amorphous SiO2 with 4.1 OH per nm², band of the bend of OH bonded to Hf and Si (one mode per cell) at the reacting site before the step O-H* + O-HfCl3* → (O)2HfCl2* + HCl (earlier: HfCl4 binds at O-H and loses Cl as HCl), 1.5 nm² cell by r²SCAN+rVV10 (remark: not checked against measurements; one small patch, and a learned potential made the glass) → IR intensity per cell from the dynamic dipole normal to the surface 88 km/mol
hydroxylated α-Al₂O₃(0001) with a bridging OH density of 15.3 nm⁻², band of the O-H stretch of hydrogen-bonded OH bonded to two Al and Hf (2 modes per cell) at the reacting site before the step O-H* + O-HfCl3* → (O)2HfCl2* + HCl (earlier: HfCl4 binds at O-H and loses Cl as HCl), 1.4 nm² supercell by DFT (PBEsol) (remark: not checked against measurements) → IR intensity per cell from the dynamic dipole normal to the surface 10 km/mol
β-Si3N4(0001) with 6.0 NH2 and 6.0 NH per nm², band of the antisymmetric N-H stretch of hydrogen-bonded NH2 bonded to Hf and Si (one mode per cell) at the reacting site before the step N-HfCl3* + NH3 → N-HfCl2(NH2)* + HCl (earlier: HfCl4 binds at N-H and loses Cl as HCl), 1.5 nm² cell by r²SCAN+rVV10 (remark: not checked against measurements) → IR intensity per cell from the dynamic dipole normal to the surface 23 km/mol
otherwise H-covered Si(110), band of the antisymmetric Si-Cl stretch of Cl bonded to Si (one mode per cell) at the reacting site after the step SiH2Cl2(g) → SiHCl2* + H* (at two bonded surface atoms (bare Si and bare Si)), 1.3 nm² cell by DFT (PBEsol) (remark: not checked against measurements; the product may have lower forms) → IR intensity per cell from the dynamic dipole normal to the surface 0.0 km/mol